compound, space group, functional, remark, E_form [eV atom⁻¹]
NiVFeO4, Cc, PBE+U, -, -1.84
TiNbS4, Cmmm, DFT-PBEsol, -, -1.10
Ge2STe, P4/mmm, SCAN, doubtful: it includes the strain energy of another functional's geometry, -0.02
Ag2AuBr3, P-3m1, DFT-PBE, doubtful: it includes the strain energy of another functional's geometry, -0.18
TaTiSi2, Cmmm, DFT-PBE, -, -0.38
ordered W0.5Mo0.5Si2, Cmmm, DFT-PBE, -, -0.42
GaB2N3, C2/m, DFT (LDA), -, -0.94
La2GaAlS6, C2/m, MACE-MPA-0 (machine-learned potential), -, -1.41